Simulation summary

With PBEsol, we obtain for rocksalt ZrC (Fm-3m, #225) (sheared by +2.25% between the [110] and [001] axes) a D(E) averaged from about 0.2 eV below to about 0.2 eV above E_F of 0.154 states/eV per atom, a Fermi-surface average of v_F of 5.416 10⁵ m/s, an orientationally averaged unscreened plasma frequency of 3.193 eV, an orientation-averaged ρλ product of 31.34 10⁻¹⁶ Ω m², a strain energy of 3.191 meV atom⁻¹ and a shear stress τ of 3.529 GPa.

Calculations on ordered Ta0.75Nb0.25C (P4/mmm, #123) with PBEsol yield a bulk modulus of 340 GPa.

Calculations on Ti2NbCN2 (P3m1, #156) with PET-OMat-S (machine-learned potential) (remark: without LO-TO splitting) yield a highest optical phonon frequency at Γ of 628 cm^-1.

Calculations on AgAl3 (Pm-3m, #221) (at the lattice parameters of CuAl3) with r²SCAN (remark: doubtful) yield a Fermi-surface average of v_F of 13.19 10⁵ m/s.

With PBE, we obtain for ZnSiN2 (R-3m, #166) a hole eff. mass (directional harmonic avg.) of 0.678 m_e.

Calculations on hcp Ag (+2% [1-100] uniaxial strain) with CHGNet 0.3.0 (machine-learned potential) yield a wavenumber of the lowest-lying optical phonon at the Brillouin zone centre (negative if imaginary) of 47.35 cm^-1.

Calculations on zinc-blende BP (F-43m) (-2.4% uniaxial strain along [111]) with GFN1-xTB (tight binding) yield a strain energy of 7.997 meV atom⁻¹ and a uniaxial stress (tension positive) of -9.031 GPa.

Calculations on Ti2InC MAX phase (pressurized to 7.5 GPa) with PET-OMAD-S (machine-learned potential) yield an atomic volume of 13.9 Å^3/atom.

With r²SCAN, we obtain for HfSiC2 (R3m) (+2.4% biaxial strain in the (0001) plane) (remark: doubtful) a hole eff. mass (directional harmonic avg.) of 1.071 m_e.

With PBEsol, we obtain for A-type La2O3 (+1% [11-20] uniaxial strain) a strain energy of 0.434 meV atom⁻¹ and a uniaxial stress (tension positive) of 0.929 GPa.

With r²SCAN, we obtain for Al3P2As (P3m1, #156) a theoretical band gap E_g of 1.67 eV.

Calculations on Sc3PbC (Pm-3m) with SCAN yield a D(E) averaged from about 0.2 eV below to about 0.2 eV above E_F of 0.489 states/eV per atom.